Calculated properties

- AlF5V in Immm: r²SCAN+U (remark: without LO-TO splitting) ω_max(Γ) 738 cm-1